| formula | system | method | remark | C_Q (e²qQ/h) of ¹⁷O [MHz] |
|---|---|---|---|---|
| low-density amorphous InGaZnO$_{4}$ (5.24 g/cm³) | O atom (bonded to 1 In and 2 Ga; to 1 In, 2 Ga and 1 Zn without the defect; 2.40 Å from the defect) at an O vacancy holding two H (charge +2; as one H on metal and a hydroxyl; the missing O was bonded to 2 In and 2 Zn; nearest metals In at 2.0 Å, In at 2.2 Å, Zn at 2.2 Å, Zn at 2.3 Å and Ga at 3.4 Å) | LAK on r2SCAN geometries | such values missed their lab check; a learned potential made the glass; the sign means little, as η is near 1 | -4.31 |